{"compound": "monoclinic ordered YAgSe1.5S0.5", "space_group": "Cm", "method": "DFT-PBEsol", "compression modulus [GPa]": 50}
{"compound": "tetragonal intermetallic CaRhNiPb2", "space_group": "I-4m2", "method": "DFT-HSE06", "compression modulus [GPa]": 67}
{"compound": "cubic intermetallic Pt7Ag", "space_group": "Fm-3m", "method": "DFT-HSE06", "compression modulus [GPa]": 250}
{"compound": "orthorhombic intermetallic AgCuZn2", "space_group": "Pmm2", "method": "PET-OMAD-S (machine-learned potential)", "compression modulus [GPa]": 119}
{"compound": "orthorhombic Na5H4Cl", "space_group": "Immm", "method": "DFT-PBEsol", "compression modulus [GPa]": 24}
{"compound": "hexagonal intermetallic Ta2NiAl3", "space_group": "P6_3/mmc", "method": "PET-OMat-S (machine-learned potential)", "compression modulus [GPa]": 168}
{"compound": "orthorhombic ordered Cd0.2Zn0.8S0.8Se0.2", "space_group": "Imm2", "method": "PET-OMat-S (machine-learned potential)", "compression modulus [GPa]": 62}
{"compound": "rhombohedral Pb3SnO6 (lead tin oxide)", "space_group": "R-3", "method": "MACE-MPA-0+D3(BJ) (machine-learned potential)", "compression modulus [GPa]": 109}
{"compound": "cubic intermetallic ScAuIn", "space_group": "F-43m", "method": "DFT-PBEsol", "compression modulus [GPa]": 93}
{"compound": "monoclinic GaTaSe4 (gallium tantalum selenide)", "space_group": "P2/c", "method": "DFT-r2SCAN", "compression modulus [GPa]": 37}
{"compound": "tetragonal intermetallic Mn2CoZn", "space_group": "P4mm", "method": "PET-OMat-S (machine-learned potential)", "compression modulus [GPa]": 93}
{"compound": "SrZnO2", "space_group": "P3121", "method": "rigid-ion Morse (force field)", "compression modulus [GPa]": 86}
{"compound": "HfFeNiSi2", "space_group": "I-4m2", "method": "DFT-PBEsol", "compression modulus [GPa]": 199}
{"compound": "Ta2Mo3C2N3", "space_group": "P-6m2", "method": "MACE-MPA-0 (machine-learned potential)", "compression modulus [GPa]": 382}
{"compound": "orthorhombic NbWMo2Si8 (niobium tungsten molybdenum silicide)", "space_group": "Pmmm", "method": "PET-OMat-S (machine-learned potential)", "compression modulus [GPa]": 197}
{"compound": "Al6As5N", "space_group": "P31m", "method": "PET-OMat-S+D3(BJ) (machine-learned potential)", "compression modulus [GPa]": 85}